compound & functional & remark & result \\
\hline
CH$_{3}$Cl adspecies on the Si termination of tetragonal WSi$_{2}$(112) & rev-vdW-DF2 & - & ΔZPE_ads 0.02 eV; total net Bader charge summed over the adsorbate atoms 0.03 e; adsorbate-induced work function change, one adsorbate per 1.24 nm² -0.44 eV; top harmonic vibrational frequency of the adsorbed species 3087 1/cm \\
adsorbed SiH$_{3}$N(CH$_{3}$)$_{2}$ on Si-terminated TaSi$_{2}$(10$\bar{1}$2) & rev-vdW-DF2 & some starts fell apart, so it may be short-lived & ΔZPE_ads 0.03 eV; total net Bader charge summed over the adsorbate atoms -0.75 e; adsorbate-induced work function change, one adsorbate per 1.53 nm² -0.80 eV; top harmonic vibrational frequency of the adsorbed species 3033 1/cm \\
CH$_{3}$Cl adspecies on the Si termination of tetragonal MoSi$_{2}$(112) & rev-vdW-DF2 & - & ΔZPE_ads 0.02 eV; total net Bader charge summed over the adsorbate atoms 0.02 e; adsorbate-induced work function change, one adsorbate per 1.24 nm² -0.42 eV; top harmonic vibrational frequency of the adsorbed species 3086 1/cm \\
adsorbed SiH$_{2}$(CH$_{3}$)$_{2}$ on Cu(111) & rev-vdW-DF2 & - & ΔZPE_ads -0.04 eV; total net Bader charge summed over the adsorbate atoms 0.03 e; adsorbate-induced work function change, one adsorbate per 0.9 nm² -0.83 eV; top harmonic vibrational frequency of the adsorbed species 3012 1/cm \\
cyclo[CH$_{2}$CH$_{2}$CH$_{2}$CH$_{2}$CH$_{2}$CH$_{2}$CH$_{2}$CH$_{2}$] surface species on rhodium (211) & rev-vdW-DF2 & - & ΔZPE_ads -0.09 eV; total net Bader charge summed over the adsorbate atoms 0.03 e; adsorbate-induced work function change, one adsorbate per 1.07 nm² -0.78 eV; top harmonic vibrational frequency of the adsorbed species 2972 1/cm \\
adsorbed CH$_{3}$C(CH$_{3}$)C(CH$_{3}$)CH$_{3}$ on Ru(0001) & rev-vdW-DF2 & - & ΔZPE_ads -0.06 eV; total net Bader charge summed over the adsorbate atoms -0.15 e; adsorbate-induced work function change, one adsorbate per 1.02 nm² -1.24 eV; top harmonic vibrational frequency of the adsorbed species 3029 1/cm \\
TaCl3 adsorbed on N-terminated ε-TaN(10-11) & rev-vdW-DF2 & - & ΔZPE_ads 0.03 eV; total net Bader charge summed over the adsorbate atoms -0.34 e; adsorbate-induced work function change, one adsorbate per 1.12 nm² 0.09 eV; top harmonic vibrational frequency of the adsorbed species 348 1/cm \\
SiBr4 adsorbed on Si/Ti-terminated C54-TiSi2(131) (axes a < b < c) & rev-vdW-DF2 & a pose with a barely broken bond is lower; some starts fell apart, so it may be short-lived & ΔZPE_ads -0.01 eV; total net Bader charge summed over the adsorbate atoms -0.42 e; adsorbate-induced work function change, one adsorbate per 1.11 nm² 0.05 eV; top harmonic vibrational frequency of the adsorbed species 428 1/cm \\
adsorbed CO$_{2}$ on Mo(321) & rev-vdW-DF2 & - & ΔZPE_ads -0.02 eV; total net Bader charge summed over the adsorbate atoms -1.40 e; adsorbate-induced work function change, one adsorbate per 1.11 nm² 0.17 eV; top harmonic vibrational frequency of the adsorbed species 1140 1/cm \\
Mo(N(CH$_{3}$)$_{2}$)4/Mo$_{3}$Si(110) (Si-terminated) & rev-vdW-DF2 & an adsorbed state has a lower form, perhaps behind a barrier & ΔZPE_ads 0.05 eV; total net Bader charge summed over the adsorbate atoms 0.39 e; adsorbate-induced work function change, one adsorbate per 2.03 nm² -1.34 eV; top harmonic vibrational frequency of the adsorbed species 3013 1/cm \\
adsorbed CH$_{3}$I on Si-terminated NiSi$_{2}$(111) & rev-vdW-DF2 & - & ΔZPE_ads 0.02 eV; total net Bader charge summed over the adsorbate atoms 0.09 e; adsorbate-induced work function change, one adsorbate per 1.15 nm² -0.50 eV; top harmonic vibrational frequency of the adsorbed species 3104 1/cm \\
PH3 adsorbed on Co(0001) & rev-vdW-DF2 & some starts fell apart, so it may be short-lived & ΔZPE_ads 0.08 eV; total net Bader charge summed over the adsorbate atoms 0.11 e; adsorbate-induced work function change, one adsorbate per 0.85 nm² -0.70 eV; top harmonic vibrational frequency of the adsorbed species 2309 1/cm \\
Al(CH3)ClF adsorbed on Al-terminated Al3Ti(110) & rev-vdW-DF2 & - & ΔZPE_ads 0 eV; total net Bader charge summed over the adsorbate atoms -1.04 e; adsorbate-induced work function change, one adsorbate per 1.4 nm² 0.27 eV; top harmonic vibrational frequency of the adsorbed species 2997 1/cm \\
HN(CH$_{3}$)$_{2}$(ads) on Al$_{3}$Sc(111) with Al/Sc termination & rev-vdW-DF2 & - & ΔZPE_ads 0.06 eV; total net Bader charge summed over the adsorbate atoms -0.05 e; adsorbate-induced work function change, one adsorbate per 1.16 nm² -0.70 eV; top harmonic vibrational frequency of the adsorbed species 3299 1/cm \\
HF adsorbed on Ni/Si-terminated NiSi(111) & rev-vdW-DF2 & - & ΔZPE_ads 0.03 eV; total net Bader charge summed over the adsorbate atoms -0.08 e; adsorbate-induced work function change, one adsorbate per 1.16 nm² 0.35 eV; top harmonic vibrational frequency of the adsorbed species 3525 1/cm \\
NH$_{3}$* on the Ni-terminated δ-Ni$_{2}$Si(100) surface (axes b < a < c) & rev-vdW-DF2 & - & ΔZPE_ads 0.11 eV; total net Bader charge summed over the adsorbate atoms 0.14 e; adsorbate-induced work function change, one adsorbate per 1.05 nm² -1.04 eV; top harmonic vibrational frequency of the adsorbed species 3456 1/cm \\
H$_{2}$(ads) on IrAl(110) with Al/Ir termination & rev-vdW-DF2 & - & ΔZPE_ads 0.03 eV; total net Bader charge summed over the adsorbate atoms -0.01 e; adsorbate-induced work function change, one adsorbate per 1.02 nm² -0.01 eV; top harmonic vibrational frequency of the adsorbed species 4267 1/cm \\
CH2CHCCH adsorbed on Al/Co-terminated CoAl(110) & rev-vdW-DF2 & - & ΔZPE_ads 0.01 eV; total net Bader charge summed over the adsorbate atoms -1.63 e; adsorbate-induced work function change, one adsorbate per 0.91 nm² -0.80 eV; top harmonic vibrational frequency of the adsorbed species 3044 1/cm \\
SiH3N(C(CH3)(NCH(CH3)2))(CH(CH3)2) adsorbed on Co/Si-terminated CoSi2(110) & rev-vdW-DF2 & some starts fell apart, so it may be short-lived & ΔZPE_ads -0.03 eV; total net Bader charge summed over the adsorbate atoms 0.00 e; adsorbate-induced work function change, one adsorbate per 1.62 nm² -0.41 eV; top harmonic vibrational frequency of the adsorbed species 3041 1/cm \\
cyclo[CH2CH2CH2CHCH] adsorbed on Si-terminated ZrSi2(021) (axes c < a < b) & rev-vdW-DF2 & - & ΔZPE_ads 0.01 eV; total net Bader charge summed over the adsorbate atoms -1.21 e; adsorbate-induced work function change, one adsorbate per 0.92 nm² -0.82 eV; top harmonic vibrational frequency of the adsorbed species 2995 1/cm \\
adsorption system AlH$_{3}$(N(CH$_{3}$)$_{3}$) on nickel (111) & rev-vdW-DF2 & - & ΔZPE_ads 0.01 eV; total net Bader charge summed over the adsorbate atoms 0.77 e; adsorbate-induced work function change, one adsorbate per 0.85 nm² -2.82 eV; top harmonic vibrational frequency of the adsorbed species 3042 1/cm \\
HI on a ScSi(010) surface terminated by both Sc and Si atoms (indexed with c < a < b) & rev-vdW-DF2 & - & ΔZPE_ads 0.01 eV; total net Bader charge summed over the adsorbate atoms -0.26 e; adsorbate-induced work function change, one adsorbate per 1.16 nm² 0.02 eV; top harmonic vibrational frequency of the adsorbed species 1553 1/cm \\
AlH$_{3}$(ads) on RhAl(110) with Al/Rh termination & rev-vdW-DF2 & - & ΔZPE_ads 0.04 eV; total net Bader charge summed over the adsorbate atoms 0.71 e; adsorbate-induced work function change, one adsorbate per 1.01 nm² -0.14 eV; top harmonic vibrational frequency of the adsorbed species 1915 1/cm \\
Mo((CH3)3CN)2(N(CH3)2)2 adsorbed on Mo/N-terminated β-Mo2N(001) & rev-vdW-DF2 & - & ΔZPE_ads 0.05 eV; total net Bader charge summed over the adsorbate atoms -1.38 e; adsorbate-induced work function change, one adsorbate per 1.62 nm² -0.96 eV; top harmonic vibrational frequency of the adsorbed species 3160 1/cm \\
CH$_{3}$NCH$_{2}$ adsorbed on Al-terminated theta-CuAl$_{2}$(001) & rev-vdW-DF2 & - & ΔZPE_ads 0.05 eV; total net Bader charge summed over the adsorbate atoms -1.62 e; adsorbate-induced work function change, one adsorbate per 1.46 nm² -0.25 eV; top harmonic vibrational frequency of the adsorbed species 2976 1/cm \\
SiH$_{2}$Br$_{2}$ adsorbed on the Si-terminated HfSi(210) surface (b < c < a) & rev-vdW-DF2 & some starts fell apart, so it may be short-lived & ΔZPE_ads -0.02 eV; total net Bader charge summed over the adsorbate atoms -1.01 e; adsorbate-induced work function change, one adsorbate per 1.07 nm² 0.27 eV; top harmonic vibrational frequency of the adsorbed species 2148 1/cm \\
NH3 adsorbed on Al-terminated Al3Ta(110) & rev-vdW-DF2 & - & ΔZPE_ads 0.1 eV; total net Bader charge summed over the adsorbate atoms -0.05 e; adsorbate-induced work function change, one adsorbate per 1.4 nm² -0.68 eV; top harmonic vibrational frequency of the adsorbed species 3415 1/cm \\
adsorbed Al(C$_{2}$H$_{5}$)Cl$_{2}$ on Al-terminated RuAl(100) & rev-vdW-DF2 & - & ΔZPE_ads 0 eV; total net Bader charge summed over the adsorbate atoms -0.45 e; adsorbate-induced work function change, one adsorbate per 1.07 nm² 0.55 eV; top harmonic vibrational frequency of the adsorbed species 2982 1/cm \\
adsorption system AlH$_{3}$(N(CH$_{3}$)$_{3}$) on iridium (111) & rev-vdW-DF2 & - & ΔZPE_ads 0.06 eV; total net Bader charge summed over the adsorbate atoms 1.43 e; adsorbate-induced work function change, one adsorbate per 1.03 nm² -2.84 eV; top harmonic vibrational frequency of the adsorbed species 3044 1/cm \\
Si$_{2}$Cl$_{6}$(ads) on Ti$_{5}$Si$_{3}$(0001) with Si/Ti termination & rev-vdW-DF2 & the program warned about an electronic state; some starts fell apart, so it may be short-lived & ΔZPE_ads 0.01 eV; total net Bader charge summed over the adsorbate atoms -0.31 e; adsorbate-induced work function change, one adsorbate per 1.44 nm² -0.38 eV; top harmonic vibrational frequency of the adsorbed species 570 1/cm \\
Si-terminated PtSi(011) with adsorbed cyclo[C(CH$_{3}$)(SiCl$_{3}$)CHCHCHCH] (axes b < a < c) & rev-vdW-DF2 & - & ΔZPE_ads 0.02 eV; total net Bader charge summed over the adsorbate atoms -1.05 e; adsorbate-induced work function change, one adsorbate per 1.58 nm² -0.18 eV; top harmonic vibrational frequency of the adsorbed species 3110 1/cm \\
Si$_{3}$H$_{8}$ adsorbed on CsCl-type RuSi(110) with Ru/Si termination & rev-vdW-DF2 & an adsorbate has partly split & ΔZPE_ads 0.04 eV; total net Bader charge summed over the adsorbate atoms 0.55 e; adsorbate-induced work function change, one adsorbate per 0.97 nm² -0.09 eV; top harmonic vibrational frequency of the adsorbed species 2117 1/cm \\